DFT results

NiAl$_{3}$ [Pnma, No. 62], hop of a host Al atom into an adjacent Al vacancy, migration between crystallographically equivalent aluminum sites (8d) 2.73 Å apart, Δr = (0.16, 0.11, 0.5) in reduced coordinates by RPBE + a wind-force scattering model (remark: the same calculation in r2SCAN missed its lab check; the calculated sign isn't robust; its sign is often wrong in transition metals) => electron-wind coefficient K, the wind's effective charge times the resistivity (negative if pushed along the electron flow) (current along the jump) -18 μΩ cm
aqueous cleavage of the Si-O bond of Si((CH2)3NH2)(OH)2-OSiH3 (a cluster model of a low-k film or a silane's monolayer) by water, associative mechanism, in pure water, 3 extra water molecules treated explicitly by ωB97M-V/SMD//B3LYP-D4 (remark: this method missed its lab check; in ωB97M-V/SMD it lies below a neighboring minimum, so is no barrier from that side) => Gibbs energy of the second transition state relative to the separated reactants (H transfer, 25 °C) 60.8 kJ/mol
interstitial H near the interface of SiO2 on Si0.75Ge0.25(110) strained to Si, 5.2 Å into the amorphous SiO2 from interface 2, bonded to 1 O at charge +1, bonded to 1 Si at charge -1 by HSE (remark: one site in one model; a metastable level; this method missed its lab check; includes rebonding) => mass-weighted displacement ΔQ between the charge states (0/-1) 8.0 amu^½ Å
isolated slab with 5 metal-atom layers built from bulk ferroelectric Pca21 HfO$_{2}$ in the (111) orientation, polar c axis, 1×2 supercell, 3 F⁻ adsorbed on the positive surface and as many O replaced by F on the negative surface per 90 Å² cell by r²SCAN+rVV10 (remark: not checked against measurements) => mean bond length of F bound to 2 cations (at the polarization's negative face) 2.16 Å, mean Bader charge of F bound to 2 cations (at the polarization's negative face) -0.78 e, mean bond length of O bound to 2 cations (at the polarization's negative face) 1.99 Å, mean Bader charge of O bound to 2 cations (at the polarization's negative face) -1.27 e, mean bond length of O bound to 3 cations (at the polarization's negative face) 2.14 Å, mean Bader charge of O bound to 3 cations (at the polarization's negative face) -1.33 e
non-crystalline InGaZnO$_{4}$, In atom (neighbours O at 2.15, 2.17, 2.18, 2.21, 2.23 and 2.24 Å; nearest metal Zn at 3.07 Å; 6.02 Å from the defect) at an O vacancy holding one H (charge 0; as H on metal; the missing O was bonded to 2 In, 1 Ga and 1 Zn; nearest metals Ga at 2.1 Å, In at 2.2 Å, Zn at 2.3 Å, In at 2.3 Å and Zn at 3.3 Å) by HSE06 on r²SCAN geometries (remark: not checked against measurements; a learned potential made the glass; the structure isn't a minimum in HSE06; it may ionize in a larger cell; this method's Ga and In couplings were 30 to 70% too small in two measured radicals; the isotropic part lacks core polarization; this form is never the stable one in HSE06) => isotropic ¹¹⁵In hyperfine coupling 80.0 MHz, principal ¹¹⁵In hyperfine value (smallest in size) 79.0 MHz, principal ¹¹⁵In hyperfine value (middle in size) 79.0 MHz, principal ¹¹⁵In hyperfine value (largest in size) 83.0 MHz
hydroxylated bixbyite In2O3(111), with 3.4 bridging OH per nm², reaction O-H* + Si2Cl6 → O-Si(SiCl3)Cl2* + HCl (first ligand exchange; SiCl3 = trichlorosilyl), 1.78 nm² cell by RPBE//r²SCAN+rVV10 (remark: not checked against measurements; other bonds change too) => reaction energy (from the separated reactants to the separated products) 0.05 eV
gas-phase dissociation BCl2(OSiMe3) → BCl(OSiMe3) + Cl by B2GP-PLYP-D3(BJ)//ωB97X-D3(BJ) (remark: not checked against measurements) => bond dissociation energy at 0 K 5.08 eV
elementary step CH$_{3}$CCHCCH$_{3}$* → CH$_{3}$CCH* + CH$_{3}$C* on NiAl(110) with mixed Al/Ni termination by optB88-vdW//rev-vdW-DF2 (remark: not checked against measurements) => reaction energy (each species adsorbed separately) -0.21 eV
otherwise H-covered Si(111), reaction SiH4(g) → SiH3* + H* (dissociative adsorption) at two neighbouring top atoms (bare Si and bare Si), 1.15 nm² cell by transition-state theory on rev-vdW-DF2//r²SCAN+rVV10 (remark: r2SCAN+rVV10 missed its lab check on barriers) => log10 of the rate of crossing the barrier in s⁻¹ (from the gas at 1 Torr, per free site, 400 °C) 4.8, log10 of the rate of crossing the barrier in s⁻¹ (from the gas at 1 Torr, per free site, 600 °C) 4.5, log10 of the rate of crossing the barrier in s⁻¹ (from the gas at 1 Torr, per free site, 800 °C) 4.4, log10 of the rate of crossing the barrier in s⁻¹ (from the gas at 1 Torr, per free site, 1000 °C) 4.3
clean W(110), reaction [C2H5O]* + HfCp(NMe2)3 → NMe2* + [C2H5O]Hf(C5H5)(NMe2)2 (HfCp(NMe2)3 = (cyclopentadienyl)tris(dimethylamido)hafnium) at a full inhibitor layer of ethanol (bound by EtOH → C2H5O* + ½ H2; 6.7 per nm²), slab cell with a surface area of 1.48 nm² by rev-vdW-DF2//r²SCAN+rVV10 (remark: not checked against measurements; an inhibitor lifts off the surface, over an unknown barrier; from a constrained structure, not a true saddle) => transition-state energy (relative to the separated reactants) 4.22 eV, activation barrier (from the adsorbed state) 4.88 eV
dissociation step *CHNH → *CH + *NH on the (110) facet of Mo by optB88-vdW//rev-vdW-DF2 (remark: not checked against measurements) => reaction energy (each species adsorbed separately) -1.14 eV
Sb(OEt)3 adsorbed on hydroxylated α-Al2O3(0001), with 15.3 bridging OH per nm², associative (non-dissociative) adsorption at 0.73 nm⁻² by ωB97M-V//r²SCAN+rVV10 (remark: not checked against measurements) => adsorption energy (negative if bound) -1.40 eV
gaseous CrCl2⁻, sextet, anion of: chromium dichloride by ωB97X-D3(BJ) => Cr-Cl distance (center to ligand) 2.325 Å, Cl-Cr-Cl angle 180 degrees
polar orthorhombic ZrO$_{2}$ (No. 29) with 3.12% of the anions replaced by N and 1.56% of the O sites vacant to balance charge, Zr$_{32}$O$_{61}$N$_{2}$ cell, film with (111) orientation at -2% equibiaxial strain by r²SCAN+rVV10 => effective coordination number of Zr 6.7, mean bond length of Zr 2.133 Å, effective coordination number of O 3.4, mean bond length of O 2.133 Å, effective coordination number of N 3.9, mean bond length of N 2.121 Å
beta-Si$_{3}$N$_{4}$ (10$\bar{1}$0) (clean surface), surface N atom (bonded to H and 2 Si; 0.1 Å below the adsorbate-free surface's top heavy atom) beside reacted HF (split into F (on Si) and H (on N)), 0.76 nm⁻² coverage by r²SCAN ΔSCF on r²SCAN+rVV10 geometries (remark: its lab check passed, but had no case like this; other products may be lower) => core-level N 1s binding energy (from the vacuum level of the adsorbate-free surface, calibrated to one measured line) 403.40 eV, core-level N 1s binding-energy shift (relative to the substrate's own line) -0.11 eV, initial-state part of the N 1s shift (relative to the substrate's own line) -0.60 eV, final-state (screening) part of the N 1s shift (relative to the substrate's own line) 0.49 eV
periclase (magnesium oxide), vacancy-vacancy pair (VO–VO), charge 0, atom: Mg with 4 O at 2.10 to 2.12 Å, 2.1 Å from the defect by r²SCAN ΔSCF (remark: such values missed their lab check, which had only other elements; the frozen core may make Mg's shifts 10 to 20% too large) => core-level Mg 2p binding-energy shift (relative to the perfect crystal) -0.72 eV, initial-state part of the Mg 2p shift (relative to the perfect crystal) -0.05 eV, final-state (screening) part of the Mg 2p shift (relative to the perfect crystal) -0.67 eV
amorphous SiO2 of ordinary density, built by bond switching, one Ar atom by transition-state theory on rev-vdW-DF2 on r²SCAN+rVV10 geometries (remark: the same calculation in r2SCAN+rVV10 missed its lab check on average over such films; the glass is a bond-switching model; uncertain by an order of magnitude or more; this model of silica is too open, and so too permeable) => log10 of the permeability in mol/(m s Pa) (dilute gas, 25 °C, median over 5 cells) -32.2, log10 of the permeability in mol/(m s Pa) (dilute gas, 200 °C, median over 5 cells) -25.6, log10 of the permeability in mol/(m s Pa) (dilute gas, 400 °C, median over 5 cells) -22.2, log10 of the permeability in mol/(m s Pa) (dilute gas, 900 °C, median over 5 cells) -18.7
rutile GeO2 [P42/mnm], Mo on Ge's site, charge +2, atom: O with 1 Mo at 1.85 Å and 2 Ge at 1.94 to 2.04 Å, 1.8 Å from the defect by r²SCAN => Bader charge of O (ground state) -1.11 e, change in the Bader charge of O (from the perfect crystal) 0.18 e
amorphous mixed oxide of indium, gallium and zinc in the atomic proportions 1:3:6, O atom (bonded to 1 In and 3 Zn at 1.93 to 2.14 Å), defect-free quenched configuration #3 by r²SCAN (remark: such values missed their lab check; a learned potential made the glass) => quadrupole coupling C_Q of ¹⁷O -2.09 MHz, field-gradient asymmetry η 0.75
GaN with 8.33% cation-site Gd doping in the layered-hexagonal (h-BN-type) phase, layers held planar, in-plane cell vectors of the wurtzite phase's (0001) plane scaled by 0% biaxial strain, one special quasi-random Ga$_{44}$Gd$_{4}$N$_{48}$ cell by r²SCAN (remark: not checked against measurements) => lattice constant a 3.242 Å, lattice constant c 5.242 Å
reaction Ir(C2H4)2(Cp)* + H* → Ir(C2H4)2* + CpH* on Al/Ir-terminated IrAl(110) by harmonic transition-state theory on r²SCAN+rVV10//rev-vdW-DF2 (remark: the same calculation in rev-vdW-DF2 missed its lab check on barriers; DFT didn't follow the whole path) => log10 of the forward rate constant in s⁻¹ (200 °C, per site at unit coverages) -0.3, log10 of the forward rate constant in s⁻¹ (300 °C, per site at unit coverages) 1.5, log10 of the forward rate constant in s⁻¹ (400 °C, per site at unit coverages) 2.8, log10 of the backward rate constant in s⁻¹ (300 °C, per site at unit coverages) -17.0
a-In-Zn-O (cation ratio In:Zn = 1:3), Zn atom (neighbours O at 1.96, 1.96 and 2.08 Å; H at 1.67 Å; nearest metal Zn at 2.76 Å; 1.67 Å from the defect) at an O vacancy holding two H (charge +2; as one H on metal and a hydroxyl; the missing O was bonded to 1 In and 3 Zn; nearest metals Zn at 2.0 Å, Zn at 2.3 Å, Zn at 2.4 Å, In at 2.4 Å and Zn at 3.2 Å) by LAK ΔSCF on r²SCAN geometries (remark: not checked against measurements; a learned potential made the glass; without the cell's charged background, about 0.2 eV higher per unit of positive charge) => core-level Zn 2p binding-energy shift (relative to its element's mean in the defect-free film) 0.47 eV
gas-phase dissociative ionization e⁻ + WCp2H → WCpH + Cp⁺ + 2 e⁻ by ωB97M-V//ωB97X-D3(BJ) (remark: not checked against measurements) => thermochemical threshold energy at 0 K 13.73 eV
gas-phase reaction of a free electron with CF$_{3}$CF=CH$_{2}$ to produce the negative ion CH$_{2}$CFCF$_{2}$⁻ and one F atom, parent molecule: 2,3,3,3-tetrafluoropropene by CCSD(T)//ωB97X-D3(BJ) (remark: not checked against measurements) => thermochemical threshold energy at 0 K 3.86 eV
amorphous mixed oxide of indium, gallium and zinc in the atomic proportions 1:4:1, H atom (neighbours Ga at 1.53 Å (which has 4 O); nearest O at 2.70 and 2.73 Å; H at 2.10 Å) at an O vacancy holding two H (charge 0; as two H on metals; the missing O was bonded to 1 In and 2 Ga; nearest metals Ga at 2.1 Å, Ga at 2.4 Å, In at 2.5 Å, Ga at 2.9 Å and Ga at 3.3 Å) by LAK on r²SCAN geometries (remark: such values missed their lab check, which had only other elements; a learned potential made the glass) => quadrupole coupling C_Q of ²H 0.087 MHz, field-gradient asymmetry η 0.05
uncovered Ru(0001) compared with a SiOCH surrogate, methylated amorphous SiO$_{2}$ carrying 2.8 Si-bound CH$_{3}$ and 1.4 OH per nm², initial uptake of tricarbonyl(trimethylenemethane)ruthenium after the inhibitor pentanenitrile (100 Pa; a full layer wherever it stays), precursor pressure of 10 Pa by transition-state theory on rev-vdW-DF2//r²SCAN+rVV10 (no better than guessing on published processes) (remark: this method missed its lab check on sticking probabilities; first steps on ideal surfaces, not a film's selectivity; one patch of a glass that a learned potential made; the slab may have a lower form; this approach missed its lab check on selectivity; uptake on Ru(0001) is rough; uptake on SiOCH may be too low) => log10 of the uptake rate on Ru(0001) over that on SiOCH (150 °C) -0.5
bare W(110) versus amorphous Si3N4 with 4.3 NH2 and 4.3 NH per nm², initial uptake of HfCl4 after the inhibitor trimethylamine (100 Pa; a full layer wherever it stays), precursor at 10 Pa by transition-state theory on r²SCAN+rVV10 (no better than guessing on published processes) (remark: this method missed its lab check on sticking probabilities; first steps on ideal surfaces, not a film's selectivity; one patch of a glass that a learned potential made; the limits are for a further step that takes 1 s or no time; the slab has a lower form; this approach missed its lab check on selectivity; uptake on Si3N4 may be too high; uptake on W(110) is rough) => lower limit of log10 of the uptake rate on W(110) over that on Si3N4 (150 °C) -6.2, lower limit of log10 of the uptake rate on W(110) over that on Si3N4 (250 °C) -8.4, lower limit of log10 of the uptake rate on W(110) over that on Si3N4 (350 °C) -9.9, upper limit of log10 of the uptake rate on W(110) over that on Si3N4 (150 °C) -2.5, upper limit of log10 of the uptake rate on W(110) over that on Si3N4 (250 °C) -2.9, upper limit of log10 of the uptake rate on W(110) over that on Si3N4 (350 °C) -3.1
Ce-doped tetragonal Hf$_{0.5}$Zr$_{0.5}$O$_{2}$ (P42/nmc) with 37.5% of the cation sites substituted, relaxed lattice parameters and positions (zero stress), one Ce$_{12}$Hf$_{10}$Zr$_{10}$O$_{64}$ SQS, no configurational averaging by HSE (remark: not checked against measurements; the tetragonal cell is distorted, and is tetragonal only on average) => shortest edge of the pseudocubic cell 5.201 Å, middle edge of the pseudocubic cell 5.216 Å, longest edge of the pseudocubic cell 5.309 Å
In$_{2}$RhLi [Fm$\bar{3}$m, No. 225] by HSE (remark: not checked against measurements) => Fermi surface area summed over both spins 32.4 Å⁻², mean Fermi velocity 11.4 ×10⁵ m/s, density of states at the Fermi level 0.302 states/(eV atom)
TiSi [Pnma], free-standing 0.33 nm thick (100) film, 4 atomic layers, both faces Ti-terminated and cut 0.86 Å above the next Si layer, 300 K, current along [010] by PBEsol on rescaled r²SCAN geometries (remark: not checked against measurements; very sensitive to the Fermi level) => ballistic conductance per width 1.17 G₀/nm, ballistic conductance per cross-sectional area 0.279 ×10¹⁵ S/m², ratio to the bulk's ballistic conductance per area 1.06, ratio to the bulk's conductivity (at the same constant relaxation time) 0.671
gas-phase ion-pair dissociation e⁻ + SeBr$_{4}$ → SeBr$_{3}$⁺ + Br⁻ + e⁻ by CCSD(T)//ωB97X-D3(BJ) (remark: not checked against measurements) => thermochemical threshold energy at 0 K 5.78 eV
silicon-alloyed rutile TiO$_{2}$ containing 1 Si in place of Ti per 8 formula units, (101) epi layer, fully strained to SnO$_{2}$, sp. gr. P1, ideal rutile a, b, c axes, single domain at 0 K, fixed-strain boundary conditions by r²SCAN+rVV10 with PBEsol's Born charges and ε∞ (remark: this method missed its lab check; the cell is polar, so this may be a frozen ferroelectric's response; r2SCAN+rVV10 missed a lab check of how strain shifts anatase's soft mode; undoped rutile TiO2 comes out much too soft) => polarization induced by 1 MV/cm (normal to the film, in the softer sense) 4.78 μC/cm², energy density stored at 1 MV/cm (normal to the film, in the softer sense) 2.40 J/cm³